DFT results

At the rev-vdW-DF2//r²SCAN+rVV10 level, tris(acetylacetonato)iridium adsorbed on a full inhibitor layer of (dimethylamino)trimethylsilane (bound by SiMe3(NMe2) + H* → SiC3H9* + C2H7N; 2.8 per nm²) on amorphous SiO₂ with 4.1 OH per 100 Å² of surface (1.45 nm² cell) (remark: not checked against measurements; crowded by its periodic images; one patch of a glass that a learned potential made; the slab has a lower form) shows a molecular ΔE_ads (negative for binding) of -0.79 eV.

At the r²SCAN+rVV10 level, HfCl4 adsorbed on a full inhibitor layer of pyrrole (bound by pyrrole → C4H4N* + ½ H2; 4.7 per nm²) on clean (110) facet of W (1.48 nm² cell) (remark: not checked against measurements) shows a molecular ΔE_ads (negative for binding) of -0.65 eV.